First-principles data

tetragonal Tl2MgCl4 (space group I4/mmm) by r2SCAN → ρ 4.89 g/cm³, formation energy with respect to competing phases 8 meV atom⁻¹, E_coh 3.19 eV/atom
orthorhombic RhSn (space group Pnma), no spin by r2SCAN → ρ 9.82 g/cm³, E_coh 4.84 eV/atom, N(E_F) 0.391 per eV per atom
hexagonal Ni2SbTe2 (space group P63mc) by r2SCAN → ρ 7.68 g/cm³, formation energy with respect to competing phases 36 meV atom⁻¹, E_coh 3.50 eV/atom, N(E_F) 0.47 per eV per atom
tetragonal VON (space group P4/nmm) by r²SCAN+D4 → ρ 3.82 g/cm³, formation energy with respect to competing phases 288 meV atom⁻¹
LaRhSi (space group P213) by PBEsol → ρ 7.05 g/cm³, N(E_F) 0.33 per eV per atom
CsBaSrPt (space group P3m1) by r²SCAN+rVV10 → ρ 4.33 g/cm³, E_coh 3.20 eV/atom, N(E_F) 0.582 per eV per atom
orthorhombic HfP2 (space group Pnma) by r2SCAN → ρ 8.11 g/cm³, E_coh 5.39 eV/atom, N(E_F) 0.11 per eV per atom [expt.: density = 8.165 g/cm³ (X-ray)]
L10 PtCd by PBE → ρ 14.59 g/cm³, formation energy with respect to competing phases -56 meV atom⁻¹, E_coh 3.46 eV/atom, N(E_F) 0.28 per eV per atom
hexagonal Rb2Pt3Tl4Pb (space group P6/mmm) by r2SCAN → ρ 7.57 g/cm³, formation energy with respect to competing phases 53 meV atom⁻¹, E_coh 3.16 eV/atom, N(E_F) 0.54 per eV per atom
BiRhS (space group P213) by r²SCAN+rVV10 → ρ 9.79 g/cm³, formation energy with respect to competing phases -77 meV atom⁻¹, E_coh 4.34 eV/atom [expt.: density = 9.88 g/cm³ (pyrite-type derivative, 298 K, X-ray density)]
trigonal Cs2LiCoH6 (space group P-3m1) by r2SCAN → ρ 3.62 g/cm³, formation energy with respect to competing phases -46 meV atom⁻¹, E_coh 2.54 eV/atom
trigonal KNaSO4 (space group P3m1) by r2SCAN → ρ 2.72 g/cm³, formation energy with respect to competing phases 14 meV atom⁻¹, E_coh 4.32 eV/atom
orthorhombic CrB by PBE → ρ 6.25 g/cm³, formation energy with respect to competing phases 10 meV atom⁻¹, E_coh 5.71 eV/atom, N(E_F) 0.69 per eV per atom [expt.: density = 6.2 g/cm³ (single crystal)]
BaNiP (space group Cmce) by r2SCAN → ρ 5.59 g/cm³, E_coh 4.37 eV/atom, N(E_F) 0.033 per eV per atom
1T-PtS2 by r²SCAN+D4 → ρ 7.58 g/cm³, formation energy with respect to competing phases -87 meV atom⁻¹ [expt.: density = 7.66 g/cm³ (298 K)]
trigonal PbMg2I6 (space group P-3m1) by r²SCAN+rVV10 → ρ 5.11 g/cm³, formation energy with respect to competing phases 18 meV atom⁻¹, E_coh 2.76 eV/atom
HfZrGa3Bi (space group Cmcm) by r2SCAN → ρ 9.59 g/cm³, formation energy with respect to competing phases 42 meV atom⁻¹, E_coh 4.29 eV/atom, N(E_F) 0.29 per eV per atom
TaO(AsO4) (space group Pca21) by r2SCAN → ρ 5.29 g/cm³, formation energy with respect to competing phases -58 meV atom⁻¹, E_coh 5.80 eV/atom
Y2NBr2 (space group P-3m1), no spin by rev-vdW-DF2 → ρ 5.27 g/cm³, N(E_F) 0.295 per eV per atom
monoclinic ThTeClF (space group P21/m) by r²SCAN+D4 → ρ 6.98 g/cm³
orthorhombic Ra2Sc2O5 (space group Ima2) by r2SCAN → ρ 6.77 g/cm³, formation energy with respect to competing phases 43 meV atom⁻¹, E_coh 6.10 eV/atom
HoRuGa3 (space group Pm-3m) by r2SCAN → ρ 9.20 g/cm³, formation energy with respect to competing phases -2 meV atom⁻¹, N(E_F) 0.35 per eV per atom
tetragonal Lu2Co (space group I4/mcm) by r2SCAN → ρ 10.51 g/cm³, formation energy with respect to competing phases 63 meV atom⁻¹, E_coh 4.54 eV/atom, N(E_F) 0.78 per eV per atom
tetragonal Cs2YbI4 (space group I4/mmm) by r²SCAN+rVV10 → ρ 4.54 g/cm³, formation energy with respect to competing phases 22 meV atom⁻¹, E_coh 3.14 eV/atom